Computed values

Crystal	Case	Method	Remark	Vacuum-level shift upon adsorption (vs. the adsorbate-free surface) [eV]
α-cristobalite SiO2(101) with 4.9 single silanols per nm²	reacted GeF4 (split into F3GeHO (with OH from the slab, with no bond to the surface) and F (on Si)), coverage 0.61 per nm²	r2SCAN on r2SCAN+rVV10 geometries	other products may be lower	0.40